Calculated properties

MoW (#65)
functional: CHGNet 0.3.0 (machine-learned potential)
volume: 16.1 Å³ per atom

AlCuNi (#156), (11-20) face, film thickness 5.3 Å
functional: DFT-PBE
work function φ: 4.09 eV

CoMn2Ni (#123)
functional: DFT-PBEsol
remark: without LO-TO splitting
maximum zone-center phonon frequency (no LO-TO splitting): 299 cm-1

BeCTeTi (#160), (11-20) face, film thickness 5.0 Å
functional: DFT-PBE
remark: doubtful: the cells may differ in a second way, such as a distortion that only some of them made, so their differences needn't come from the stated change
CBM depth below vacuum: 3.96 eV

CoGeNiSi (#31), (010) face, film thickness 15.9 Å
functional: DFT (LDA)
work function φ: 4.71 eV

CdMg4O6Zn (#8)
functional: DFT-PBEsol
average bond length from Mg to its 4 closest atoms: 1.974 angstrom
average bond length from Cd to its 4 closest atoms: 2.195 angstrom

cubic KO3Ta, As_O, 1/24 substitution
functional: PBE0
remark: doubtful
computed largest gap near E_F: 1.017 eV
measured: KO3Ta (Pm-3m): band gap = 3.6 eV (n-type)

SrMg2Bi2 (P-3m1), (11-20) surface, 4.8 Å film
functional: DFT-PBEsol
mean nearest-neighbour distance: 2.968 angstrom
slab thickness between the outermost nuclei: 2.804 angstrom
minimum atomic pair distance r_min: 2.877 angstrom

α-Fe, (001) face, film thickness 8.4 Å
functional: AM05
work function φ: 3.61 eV
measured: work function = 4.68 eV (bcc, single crystal, (001) face)

CoFePd2 (#47), (110) face, film thickness 4.4 Å
functional: DFT-r2SCAN
N(E) within ~0.2 eV of E_F: 0.527 states/eV per atom
spin polarization near the Fermi level: -40.51 %
maximum spin magnetic moment on a single atom: 3.368 Bohr magnetons

AsCd2I (#156), two-dimensional crystal, 1L
functional: PBE+D3(BJ)
CBM depth below vacuum: 3.84 eV

Zn4S3Se (P3m1), (11-20) surface, 7.7 Å film
functional: DFT-PBEsol
mean nearest-neighbour distance: 2.281 angstrom
slab thickness between the outermost nuclei: 6.506 angstrom
minimum atomic pair distance r_min: 2.236 angstrom